Calculated properties

r²SCAN ΔSCF predicts that a S-vacancy complex (SGe–VGe) in Ge (at the measured lattice, charge -2, atom: Ge with 4 Ge at 2.50 to 3.11 Å, 2.0 Å from the defect) (remark: such values missed their lab check; one k-point can split like atoms by about 0.3 eV) has a Ge 2p core-level shift relative to the perfect crystal of -1.09 eV, an initial-state Ge 2p binding-energy shift with respect to the pristine crystal of -1.09 eV and a final-state relaxation contribution to the Ge 2p BE shift from the perfect-lattice value of 0.00 eV.